DFT results

At the VASP (HSE06 single points, Freysoldt) level, polar HfO₂ with an O_3c vacancy next to Ta and Sr (Δμ(O) = −4 eV) shows a depth of the first electron of 2.55 eV, an optical depth of the first electron of 3.66 eV, a correlation energy U of 0.818 eV and a binding energy of 1.22 eV.